* hydroxylated wurtzite ZnO(10-10), with 3.0 terminal OH, 3.0 bridging OH and 3.0 H2O per nm², surface Zn atom (bonded to 3 O, and to Cl of the adsorbate; 1.6 Å below the adsorbate-free surface's top heavy atom) beside reacted MoO2Cl2 (split into ClHMoO3 (with OH from the slab, with no bond to the surface) and Cl (on Zn)), coverage 0.75 per nm²: HSE06 ΔSCF on r2SCAN+rVV10 geometries (remark: its lab check passed, but had no case like this; other products may be lower) ΔBE(Zn 2p3/2) vs. the substrate peak 0.59 eV